DFT results

[r²SCAN] PaNiAs (P-6m2): Pa 6d contribution to N(E_F) in states per eV per Pa atom = 0.20, Pa 5f contribution to N(E_F) in states per eV per Pa atom = 0.28, Ni 3d contribution to N(E_F) in states per eV per Ni atom = 0.037, As 4s contribution to N(E_F) in states per eV per As atom = 0.001, As 4p contribution to N(E_F) in states per eV per As atom = 0.006
[r²SCAN] PbGaO(BO3) (Pnma): C11 = 71.2 GPa, C12 = 41.6 GPa, C13 = 73.4 GPa, C22 = 226 GPa, C23 = 77.9 GPa, C33 = 126 GPa